Calculations on Co3 Cu4 Ti3 in P3m1 with EAM (force field) (remark: doubtful: it relaxed to a cell whose proportions differ from the given one's by over 8%) yield an elastic constant C44 of 36.07 GPa, a Poisson's ratio (Hill average) of 0.350, a longitudinal speed of sound in a polycrystal of 4.585 km/s, a transverse speed of sound in a polycrystal of 2.202 km/s and an elastic Debye temperature of 308.9 K.
Calculations on P1 Pd2 Te3 in P3̄m1 with MACE-MPA-0 (machine-learned potential) yield an elastic constant C44 of 11.54 GPa, a Poisson's ratio (Hill average) of 0.317, a longitudinal speed of sound in a polycrystal of 2.639 km/s, a transverse speed of sound in a polycrystal of 1.366 km/s and an elastic Debye temperature of 157.3 K.
Calculations on Ni4 Pt3 in R3 with PET-OMat-S (machine-learned potential) yield an elastic constant C44 of 62.53 GPa, a Poisson's ratio (Hill average) of 0.343, a longitudinal speed of sound in a polycrystal of 4.556 km/s, a transverse speed of sound in a polycrystal of 2.228 km/s and an elastic Debye temperature of 316.5 K.
With PET-OMAD-S (machine-learned potential), we obtain for Al5 Nb1 Ti2 in I4/mmm an elastic constant C44 of 98.16 GPa, a Poisson's ratio (Hill average) of 0.229, a longitudinal speed of sound in a polycrystal of 7.037 km/s, a transverse speed of sound in a polycrystal of 4.171 km/s and an elastic Debye temperature of 550.0 K.
Calculations on Hf2 Mg2 Sc1 in I4/mmm with SevenNet-0 (machine-learned potential) yield an elastic constant C44 of 19.78 GPa, a Poisson's ratio (Hill average) of 0.410, a longitudinal speed of sound in a polycrystal of 3.629 km/s, a transverse speed of sound in a polycrystal of 1.415 km/s and an elastic Debye temperature of 168.7 K.
Calculations on Nb1 Ta1 Zr1 in P3m1 with MACE-MPA-0 (machine-learned potential) yield an elastic constant C44 of 27.34 GPa, a Poisson's ratio (Hill average) of 0.419, a longitudinal speed of sound in a polycrystal of 3.846 km/s, a transverse speed of sound in a polycrystal of 1.438 km/s and an elastic Debye temperature of 179.8 K.
With SevenNet-0 (machine-learned potential), we obtain for BaNiBiO6 in P312 an elastic constant C44 of 30.94 GPa, a Poisson's ratio (Hill average) of 0.339, a longitudinal speed of sound in a polycrystal of 4.492 km/s, a transverse speed of sound in a polycrystal of 2.218 km/s and an elastic Debye temperature of 295.0 K.
With PET-MAD-S 1.6 (machine-learned potential), we obtain for Be3Hg2S3Te2 in I-4m2 an elastic constant C44 of 32.93 GPa, a Poisson's ratio (Hill average) of 0.311, a longitudinal speed of sound in a polycrystal of 4.102 km/s, a transverse speed of sound in a polycrystal of 2.146 km/s and an elastic Debye temperature of 256.1 K.
With MACE-MPA-0 (machine-learned potential), we obtain for Hf3V2C2N3 in R3m an elastic constant C44 of 144.9 GPa, a Poisson's ratio (Hill average) of 0.263, a longitudinal speed of sound in a polycrystal of 6.542 km/s, a transverse speed of sound in a polycrystal of 3.710 km/s and an elastic Debye temperature of 555.7 K.
Calculations on Cd1 Li2 Mg1 P2 in P4̄m2 with MACE-MPA-0+D3(BJ) (machine-learned potential) yield an elastic constant C44 of 39.67 GPa, a Poisson's ratio (Hill average) of 0.260, a longitudinal speed of sound in a polycrystal of 5.904 km/s, a transverse speed of sound in a polycrystal of 3.362 km/s and an elastic Debye temperature of 427.4 K.
Calculations on Si1 Sr1 Zn1 in P6̄m2 with MACE-MPA-0 (machine-learned potential) yield an elastic constant C44 of 26.03 GPa, a Poisson's ratio (Hill average) of 0.204, a longitudinal speed of sound in a polycrystal of 4.648 km/s, a transverse speed of sound in a polycrystal of 2.836 km/s and an elastic Debye temperature of 321.7 K.
With PET-MAD-S 1.6+D3(BJ) (machine-learned potential), we obtain for Ba2 O6 Sn1 Ti1 in P4/mmm (with the lattice vectors of Ba₂ZrSnO₆) an elastic constant C44 of 99.93 GPa, a Poisson's ratio (Hill average) of 0.196, a longitudinal speed of sound in a polycrystal of 6.191 km/s, a transverse speed of sound in a polycrystal of 3.806 km/s and an elastic Debye temperature of 514.4 K.
With MACE-MPA-0 (machine-learned potential), we obtain for La1 Nb1 O4 in I4₁/amd an elastic constant C44 of 22.58 GPa, a Poisson's ratio (Hill average) of 0.360, a longitudinal speed of sound in a polycrystal of 5.445 km/s, a transverse speed of sound in a polycrystal of 2.544 km/s and an elastic Debye temperature of 332.0 K.
With PET-OMat-S (machine-learned potential), we obtain for Cl1 Ni1 O3 Sr2 in P4/nmm an elastic constant C44 of 41.71 GPa, a Poisson's ratio (Hill average) of 0.227, a longitudinal speed of sound in a polycrystal of 4.803 km/s, a transverse speed of sound in a polycrystal of 2.856 km/s and an elastic Debye temperature of 373.7 K.
Calculations on Cl4 F1 K2 V1 in P4/mmm with SevenNet-0 (machine-learned potential) yield an elastic constant C44 of 7.43 GPa, a Poisson's ratio (Hill average) of 0.293, a longitudinal speed of sound in a polycrystal of 3.571 km/s, a transverse speed of sound in a polycrystal of 1.931 km/s and an elastic Debye temperature of 212.2 K.
Calculations on Mn2 Pt1 Sc3 in P4/mmm with MACE-MPA-0 (machine-learned potential) yield an elastic constant C44 of 52.08 GPa, a Poisson's ratio (Hill average) of 0.270, a longitudinal speed of sound in a polycrystal of 4.365 km/s, a transverse speed of sound in a polycrystal of 2.449 km/s and an elastic Debye temperature of 312.2 K.
With PET-MAD-S 1.6 (machine-learned potential), we obtain for As4 Ga3 In5 Sb4 in R3m an elastic constant C44 of 22.64 GPa, a Poisson's ratio (Hill average) of 0.283, a Vickers hardness (empirical estimate) of 3.791 GPa, a longitudinal speed of sound in a polycrystal of 3.874 km/s, a transverse speed of sound in a polycrystal of 2.131 km/s and an elastic Debye temperature of 228.9 K.
Calculations on Ir1 Ta2 W2 in I4/mmm with PET-OMat-S (machine-learned potential) yield an elastic constant C44 of 93.62 GPa and a Poisson's ratio (Hill average) of 0.369.
With PET-OMat-S (machine-learned potential), we obtain for Au1 Hf4 In3 in I4/mmm an elastic constant C44 of 71.31 GPa, a Poisson's ratio (Hill average) of 0.327, a longitudinal speed of sound in a polycrystal of 3.582 km/s, a transverse speed of sound in a polycrystal of 1.818 km/s and an elastic Debye temperature of 219.9 K.
With MACE-MPA-0 (machine-learned potential), we obtain for Bi4 Sb1 Y5 in I4/m an elastic constant C44 of 21.33 GPa, a Poisson's ratio (Hill average) of 0.254, a longitudinal speed of sound in a polycrystal of 3.574 km/s, a transverse speed of sound in a polycrystal of 2.053 km/s and an elastic Debye temperature of 214.8 K.
With PET-OMat-S (machine-learned potential), we obtain for Ag2 Al3 Co1 Mo2 in P4mm an elastic constant C44 of 66.51 GPa and a Poisson's ratio (Hill average) of 0.322.
With GGA-PBEsol, we obtain for As1 C2 Mn4 Sn1 in P6̄m2 (remark: not the ground state) an elastic constant C44 of 83.75 GPa, a Poisson's ratio (Hill average) of 0.309, a longitudinal speed of sound in a polycrystal of 6.132 km/s, a transverse speed of sound in a polycrystal of 3.222 km/s and an elastic Debye temperature of 475.9 K.
Calculations on Co1 Ir1 Sc4 in P4/mmm with MACE-MPA-0 (machine-learned potential) yield an elastic constant C44 of 31.83 GPa, a Poisson's ratio (Hill average) of 0.292, a longitudinal speed of sound in a polycrystal of 4.327 km/s, a transverse speed of sound in a polycrystal of 2.345 km/s and an elastic Debye temperature of 288.7 K.
Calculations on cubic TaC with HSE yield an elastic constant C44 of 202.1 GPa, a Poisson's ratio (Hill average) of 0.218, a longitudinal speed of sound in a polycrystal of 6.835 km/s, a transverse speed of sound in a polycrystal of 4.103 km/s and an elastic Debye temperature of 607.5 K. As measured, TaC (Fm-3m) has a C44 of 153 GPa (B1, single crystal, ultrasonics), a Poisson's ratio of 0.24 (298 K) and a Debye temperature of 573 K (from elastic constants, per gram-atom of alloy).